* Re3SSe4Te (space group #8): PBE+D3(BJ) mean distance from the Re site to its 6 nearest neighbours 2.540 Å
* Re4SSe5Te2 (space group #6): PBE+D3(BJ) mean distance from the Re site to its 6 nearest neighbours 2.573 Å